With PBE0-D3(BJ)/SMD//B3LYP-D4, we obtain for the GeH(OH)<sub>2</sub>-GeH<sub>3</sub> germanium cluster model with its Ge-Ge bond oxidized by H<sub>2</sub>O<sub>2</sub> and F⁻ in aqueous solution (3 further explicit waters, etchant at 1 mol/L, its parts already together, multistep oxidation) (remark: this method missed its lab check) a Gibbs energy of the reactant complex relative to the separated reactants (25 °C) of 11.5 kJ/mol, a Gibbs energy of the first transition state relative to the separated reactants (Ge-O forms and 2 H transfers, 25 °C) of 65.3 kJ/mol, a Gibbs energy of the intermediate relative to the separated reactants (adduct, 25 °C) of 55.8 kJ/mol, a Gibbs energy of the second transition state relative to the separated reactants (Ge-O forms, Ge-Ge breaks, O-O breaks and H transfer, 25 °C) of 110.2 kJ/mol and a Gibbs energy of the product complex relative to the separated reactants (25 °C) of -357.9 kJ/mol.
Calculations on the Sr–La complex (SrHf–LaZr) in ordered Hf<sub>0.5</sub>Zr<sub>0.5</sub>O<sub>2</sub> in Pc, no. 7 (polar orthorhombic phase, Hf and Zr in alternate (001) planes, charge -1) with r2SCAN (remark: such values missed their lab check) yield an initial-state O 1s binding-energy shift from the perfect crystal (one atom 3.1 Å from the defect's centre) of 2.76 eV, an initial-state O 1s binding-energy shift from the perfect crystal (one atom 3.2 Å from the defect's centre, the lower in value of 2 sorts there) of -0.61 eV, an initial-state O 1s binding-energy shift from the perfect crystal (one atom 3.2 Å from the defect's centre, the higher in value of 2 sorts there) of -0.06 eV, an initial-state O 1s binding-energy shift from the perfect crystal (one atom 3.5 Å from the defect's centre) of -0.49 eV, an initial-state O 1s binding-energy shift from the perfect crystal (one atom 3.6 Å from the defect's centre) of 0.01 eV and an initial-state O 1s binding-energy shift from the perfect crystal (one atom 3.8 Å from the defect's centre) of -0.51 eV.
Calculations on the band of the antisymmetric Ru-C stretch of CH bonded to two C and Ru (2 modes per cell) at the reacting site after the step O-H* + RuCp2 → O-Ru(C5H5)* + CpH on hydroxylated (0001) surface of α-Al<sub>2</sub>O<sub>3</sub> at a bridging OH coverage of 15.3 nm⁻² (1.4 nm² cell) with r²SCAN+rVV10 (remark: such values missed their lab check in r2SCAN+rVV10; the product may have lower forms; less sure, as it couples to atoms that were held) yield a harmonic wavenumber (intensity-weighted mean) of 451 cm-1 and a harmonic wavenumber with D in place of H of 428 cm-1.
With PBEsol ΔSCF on r²SCAN+rVV10 geometries, we obtain for a surface Ti atom (bonded to 5 N, and to Si of the adsorbate; level with the adsorbate-free surface's top heavy atom) beside the adsorbed product of the step Si2H6 → SiH3* + SiH3* on bare TiN(100) surface (coverage 0.86 per nm²) (remark: its lab check passed, but had no case like this; its calibration, in a metal, may not carry over; the product may have lower forms) a core-level Ti 2p3/2 binding energy (from the Fermi level, calibrated to one measured line) of 454.65 eV.